| Compound | Symmetry | System | Method | Remark | Result |
|---|---|---|---|---|---|
| H-adsorbed InP(110) (θ = 2.7 H/nm², initially adsorbate-free surface) | - | reaction 1/2 H2(g) → H(surface), 1.47 nm² cell | r2SCAN+rVV10 | this method missed its lab check on metals | cumulative average reaction energy up to this coverage, starting from zero -0.18 eV; average ΔE of reaction over the coverage range from 1.4 per nm² to the present coverage -0.20 eV |
| CoAl | Pm-3m | interstitial S, under 1 bar of S2, if no compound forms | r2SCAN+rVV10 on rescaled r2SCAN geometries | not checked against measurements; run without spin, though r2SCAN would give the crystal moments; the small cell strains the interstitial, raising its energy | log₁₀ solubility of S (S/host atomic ratio) at 100 °C -76.3; log₁₀ solubility of S (S/host atomic ratio) at 400 °C -44.4; log₁₀ solubility of S (S/host atomic ratio) at 800 °C -29.5 |
| magnesium oxide (MgO) | - | substitutional C on the Mg site | DD-RSH-CAM | - | upper limit of the stable charge-state range 2 e |
| amorphous indium gallium zinc oxide with an atomic ratio of In:Ga:Zn = 3:1:2 | - | O atom (bonded to 4 In; 3.65 Å from the defect) at an O vacancy (charge +2; the missing O was bonded to 1 In, 2 Ga and 1 Zn; nearest metals Zn at 2.0 Å, In at 2.1 Å, Ga at 2.2 Å, Ga at 2.3 Å and In at 3.7 Å) | LAK on r2SCAN geometries | such values missed their lab check; a learned potential made the glass; includes a lasting rearrangement of the glass | oxygen-17 quadrupolar coupling C_Q -2.79 MHz |
| TaBr₅ adsorbed on the (10-12) facet of TaSi₂ with Si as the terminating layer | - | - | RPBE//rev-vdW-DF2 | the same calculation in rev-vdW-DF2 missed its lab check; some starts fell apart, so it may be short-lived | chemisorption or physisorption energy (negative if bound) -0.33 eV; formation energy relative to Ta(s), HBr(g) and H₂(g) -4.04 eV |
| Cr-doped wurtzite AlN with Cr on 16.7% of cation sites | - | stress-free, one quasi-random Al40Cr8N48 cell | r2SCAN+rVV10 | this method missed its lab check; the gap is narrow, which makes responses unsure | high-frequency dielectric constant perpendicular to the c axis 6.38; high-frequency relative permittivity ε∞ along c 7.34 |
| near-interface C dangling bond with three Si back-bonds at SiO₂ on both polar faces of 4H-SiC, in model 4 | - | 1.0 Å into the 4H-SiC from interface 2, the C face, (000-1), of 4H-SiC against SiO2 | HISS | one site in one model; the same calculation in HSE06 failed its lab check | effective Hubbard correlation energy U of the defect at charge 0 2.27 eV |
| sublimation Ga2(C2H7N2)2(Me)4(s) → Ga2(C2H7N2)2(Me)4(g) (C2H7N2 has SMILES CN(C)[NH-]) | - | molecular crystal, space group P-1, 1 formula unit per primitive cell | rev-vdW-DF2 | this method missed its lab check on differences between like compounds; probably too high, as the crystal has no thermal expansion or disorder | entropy change on sublimation at 298 K and 1 bar 226 J/(mol K) |
| interstitial hydrogen in amorphous indium gallium zinc oxide (In:Ga:Zn = 1:3:2) | - | - | HISS | a learned potential made the glass; the activation energy is too high, to judge by measurements | standard deviation over samples of the long-range migration barrier from the deepest site, charge +1 0.22 eV |
| Ga₂O₃ with an amorphous structure | - | Ga atom (neighbours O at 1.89, 1.92, 2.01 and 2.07 Å; H at 1.57 Å; nearest metal Ga at 2.92 Å; 1.57 Å from the defect) at an O vacancy holding one H (charge -1; as H on metal; the missing O was bonded to 3 Ga; nearest metals Ga at 1.7 Å, Ga at 1.9 Å, Ga at 2.2 Å, Ga at 2.7 Å and Ga at 3.2 Å) | LAK on r2SCAN geometries | such values missed their lab check; a learned potential made the glass; metals trap two of the electrons, and in HSE06 such forms are almost never as stable as charge +1 | ⁷¹Ga C_Q -26.5 MHz; asymmetry parameter η of the electric field gradient tensor 0.25 |
| a-SiO₂ after densification | - | one CH4 molecule, at one cell's lowest site, centred 2.45 Å from the nearest atom of the undisturbed glass, closest contact H to O 2.18 Å | r2SCAN on r2SCAN+rVV10 geometries | not checked against measurements; the glass is a bond-switching model | E(host + dissolved gas) − E(host) − E(free gas) 0.73 eV |
| bixbyite In2O3 | Ia-3 | interstitial Cu, charge +1, no free-carrier scattering, 1e20 defects/cm³ | r2SCAN + T-matrix and Boltzmann transport | this method missed its lab check on dopants that give free carriers; the defect's scattering is probably a little low; rough, as an atom is too loosely held to be harmonic | relative lowering of the 300 K lattice thermal conductivity 45 %; increase in inverse thermal conductivity at 300 K 60 m K/kW |
| reaction NiCp(NO)* + H* → Ni(NO)* + CpH* on Ni-terminated δ-Ni2Si(100) (axes b < a < c) | - | - | rev-vdW-DF2 | the saddle is only one stage's, and another may be higher; DFT didn't follow the whole path | stretched Ni-C bond length in the TS geometry (bond breaking) 2.02 angstrom; length of the forming C-H bond in the transition state 1.46 angstrom; ν‡ (magnitude of the imaginary frequency, fixed slab) 771 cm⁻¹; net adsorbate charge at the transition state from Bader analysis -0.55 e; ZPE difference between transition state and initial state -0.01 eV |
| NH₂/NH-terminated β-Si₃N₄(0001) (6.0 NH₂ nm⁻², 6.0 NH nm⁻²) | - | reaction N-AlCl2* + NH3 → N-AlCl(NH2)* + HCl (co-reactant's ligand exchange; following N-H* + AlCl3 → N-AlCl2* + HCl; the grafted Al is bonded to one N and two NH2 of the surface), 1.50 nm² cell | r2SCAN+rVV10 | - | bond distance of the new Al-N bond in the product state 1.85 angstrom |
| surface reaction Mo(OH)Cl₃_ads → MoOCl₃_ads + H_ads on single-crystal Mo(110) | - | - | optB88-vdW//rev-vdW-DF2 | the same calculation in rev-vdW-DF2 missed its lab check | reaction barrier measured from the adsorbed reactant 0.94 eV |
| Sc-doped wurtzite GaN with Sc on 33.3% of cation sites | - | stress-free, one quasi-random Ga32Sc16N48 cell, lowest unconstrained path found for polarization reversal in 48 formula units | LDA | not checked against measurements | transition-state energy for polarization switching, relative to the initial polar state 87.1 meV per formula unit |